{"formula": "Mg4VO5", "sg": "R-3m", "case": "start: HSE06", "xc": "G0W0 from HSE06", "G0W0 quasiparticle band gap with an HSE06 starting point [eV]": 4.03, "minimum spin-conserving direct band gap (HSE06+G0W0) [eV]": 4.30, "exchange splitting of the conduction band minimum from G0W0 on top of HSE06 [eV]": 0.00, "splitting between majority- and minority-spin valence band edges in HSE06-based G0W0 [eV]": 0.00}